According to r2SCAN+rVV10, a slab model of the orthorhombic Pca21 ZrO2 (011) surface (free-standing, 8 cation layers) (polar axis along c, 4 H2O adsorbed on each surface per 38 Å² cell) (remark: not checked against measurements) has an average bond distance in metal layer 1 counting from the positively polarised surface of 2.132 Å, an average bond distance in metal layer 2 counting from the positively polarised surface of 2.147 Å, an average bond distance in metal layer 3 counting from the positively polarised surface of 2.136 Å, an average bond distance in metal layer 4 counting from the positively polarised surface of 2.134 Å, an average bond distance in metal layer 5 counting from the positively polarised surface of 2.131 Å and an average bond distance in metal layer 6 counting from the positively polarised surface of 2.138 Å.
At the r2SCAN+rVV10 level, a free-standing HfO2 slab (parent phase: tetragonal P42/nmc, orientation: (101), cation layers: 10) (indices based on a 3.6 × 3.6 × 5.2 Å unit cell, bare surfaces) (remark: not checked against measurements) shows a bond length averaged over cation layer 1 as counted from each of the two surfaces of 2.154 Å, a bond length averaged over cation layer 2 as counted from each of the two surfaces of 2.148 Å, a bond length averaged over cation layer 3 as counted from each of the two surfaces of 2.147 Å, a bond length averaged over cation layer 4 as counted from each of the two surfaces of 2.144 Å and a bond length averaged over cation layer 5 as counted from each of the two surfaces of 2.143 Å.
At the r2SCAN+rVV10 level, a slab model of the monoclinic Hf0.5Zr0.5O2 (001) surface (P21/c, free-standing, 6 cation layers) (Hf and Zr on alternate atomic planes, top and bottom surfaces each with 2 × (2 F in place of one O) per 27 Å² cell) (remark: not checked against measurements) shows a bond length averaged over cation layer 1 as counted from each of the two surfaces of 2.083 Å, a bond length averaged over cation layer 2 as counted from each of the two surfaces of 2.137 Å and a bond length averaged over cation layer 3 as counted from each of the two surfaces of 2.135 Å.